compound	space group	method	formation energy [eV atom⁻¹]	experiment
rock-salt BaO	Fm-3m	r²SCAN	-2.76	formation enthalpy = -133 kcal/mol, or -2.88 eV/atom (298 K)
triclinic BiTaO$_{4}$	-	r²SCAN	-2.42	-
Ruddlesden-Popper Ca$_{4}$Ti$_{3}$O$_{10}$	-	r2SCAN+rVV10	-3.48	formation enthalpy = -5671.8 kJ/mol, or -3.4579 eV/atom (orthorhombic, 298 K)
hexagonal ordered Hf$_{0.5}$Zr$_{0.5}$CuGa	P-6m2	r²SCAN	-0.49	-